Calculated properties

[PET-OMat-S (machine-learned potential)] YScN2 (C2/m): V/N = 13.2 Å³ per atom
[DFT (r2SCAN)] Cd3SSeTe (P3m1): polycrystalline shear modulus in the Voigt-Reuss-Hill approximation = 15.16 GPa, Hill-averaged Young's modulus = 41.22 GPa, elastic constant C11 = 70.44 GPa, elastic constant C12 = 40.74 GPa, elastic constant C13 = 34.27 GPa
[WC] Pb2CoZnS4 (P4/mmm), at 3 GPa: magnetization M = 0.20 μ_B/atom
[PBE+D3(BJ)] InTeCl (P63mc): lowest q = 0 optical phonon frequency ν_opt (minus sign if imaginary) = -28.09 cm^-1
[DFT-PBE] ScAlN2 (P3m1), +3% biaxial strain in the (0001) plane: V/N = 12.7 Å³ per atom
[HSE06@PBE] SnSi2O6 (C2), +2.4% biaxial strain in the (100) plane: calculated direct band gap = 5.381 eV
[DFT-PBE] Pt3NiGe2Si2 (Pm), -4.5% biaxial strain in the (001) plane, other dimensions held: DOS within ~0.2 eV of EF = 0.288 states/eV per atom, elastic strain energy = 78.84 meV atom⁻¹, average in-plane stress (tensile positive) = -20.42 GPa
[r²SCAN+rVV10] CdSn3Cu2O6 (P4mm): calculated bandgap energy = 0.00 eV
[PBE+D3] Ca3Ag3As2P (P3): calculated bandgap energy = 0.00 eV
[rev-vdW-DF2] ordered MnSe0.25Te0.75 (Pmm2), +5.4% shear strain between [100] and [001]: calculated bandgap energy = 0.29 eV
[DFT-PBEsol] ordered Zr0.5Ti0.5C (Pmmn): DOS within ~0.2 eV of EF = 0.142 states/eV per atom
[AM05] Mg4NPCl2 (I-4m2): V/N = 17.4 Å³ per atom